Simulation summary

Crystal & Symmetry & Case & Method & Remark & Result \\
\hline
ilmenite-type SnZnO₃(101̄1) surface & - & thickness t = 13.1 Å & r²SCAN & - & VBM depth below vacuum 7.02 eV \\
barium platinum gallium germanide (Ba₂Pt₆GaGe) & R3̄m, No. 166 & - & TM & - & D(E) averaged from about 0.4 eV below to about 0.4 eV above E_F 0.394 states/eV per atom \\
HCoO2 & R-3m & - & PBEsol & - & theoretical bandgap 0.76 eV \\
Zr2MnRh & P4/mmm & - & PBEsol & - & unit-cell parameter a 3.192 angstrom; c lattice constant 6.397 angstrom; mass density 8.670 g cm⁻³; mean nearest-neighbour distance 2.746 angstrom; shortest nearest-neighbor distance 2.726 angstrom \\
yttrium scandium aluminum nitride (YScAl₂N₄) & R3m, No. 160 & - & HSE06 & - & theoretical max. energy gap near E_F 1.293 eV; theoretical ε(lowest unoccupied) − ε(highest occupied) 1.293 eV \\
SrCa3Ag2Pd2 & P-4m2 & - & r²SCAN & - & enthalpy of formation -0.45 eV atom⁻¹ \\
zirconium titanium carbide (Zr₅TiC₆) & P1̄, No. 2 & fluorine incorporated on the carbon sublattice (next to 6 Zr), 1-in-18 replacement & HISS & - & D(E) averaged from about 0.4 eV below to about 0.4 eV above E_F 0.125 states/eV per atom \\
Si3C2Ge & P2 & Bi substituting for Ge, 1 in 4 & LDA & - & D(E) averaged from about 0.4 eV below to about 0.4 eV above E_F 0.090 states/eV per atom \\
Mg2ZnS2Se & Cmc21 & (100) surface, 11.9 Å film & HISS & - & theoretical bandgap 4.31 eV \\
intermetallic HfAuZn₄ & P6/mmm, No. 191 & neutral antisite zinc on the hafnium sublattice, 36 atoms per supercell & r²SCAN & - & mean outward displacement of first-shell atoms from the defect site -0.049 angstrom; maximum host-atom displacement 0.069 angstrom \\
intermetallic MnCoNi₂ & I4/mmm, No. 139 & - & PBEsol+DMFT & - & largest local d moment surviving at long times in the paramagnet 2.939 Bohr magnetons; max. d-shell μ_inst 3.266 Bohr magnetons \\
copper zinc tin oxide (Cu₂ZnSnO₄) & C2/m, No. 12 & neutral antisite zinc on the tin sublattice, 32 atoms per supercell & DD-RSH-CAM & doubtful & theoretical max. energy gap near E_F 0.673 eV; theoretical ε(lowest unoccupied) − ε(highest occupied) 0.000 eV \\
intermetallic RuInPb & Imma, No. 74 & - & GAM & - & D(E) averaged from about 0.4 eV below to about 0.4 eV above E_F 0.757 states/eV per atom \\
AgInTe2 & I-42d & Be substituting for In, 1 in 8 & SOGGA & doubtful & substitution energy E_sub 0.47 eV \\
WSTe & - & neutral S vacancy in a sheet, 36-atom cell, from the pure elements & HSE06 & - & E_f 3.16 eV \\
palladium telluride (Pd₄Te) & Fdd2, No. 43 & (010)-oriented surface, thickness t = 9.9 Å & PBEsol & - & mean nearest-neighbour distance 2.645 angstrom; distance between the top and bottom atomic planes of the slab 8.851 angstrom; shortest nearest-neighbor distance 2.616 angstrom \\